First-principles data

crystal & case & method & average length of the bonds to the host lattice formed by phosphorus in the topmost atomic plane [Å] & average phosphorus–host bond length (phosphorus in the second atomic layer) [Å] & mean length of the P atom's bonds to the host (in the third atomic layer (between the dimer rows)) [Å] & mean length of the P atom's bonds to the host (in the third atomic layer (under a dimer row)) [Å] & mean length of the P atom's bonds to the host (in the fourth atomic layer (between the dimer rows)) [Å] & mean length of the P atom's bonds to the host (in the fourth atomic layer (under a dimer row)) [Å] \\
\hline
chlorine-passivated silicon (001) surface with 2×1 periodicity & neutral P atom on Si's site, 2.36 nm² surface cell & r2SCAN+rVV10 & 2.30 & 2.33 & 2.37 & 2.32 & 2.37 & 2.33 \\